With PBEsol+SOC, we obtain for Ti7AlN2 in Fm-3m a density of states within about 0.2 eV of the Fermi energy of 1.019 states/eV per atom.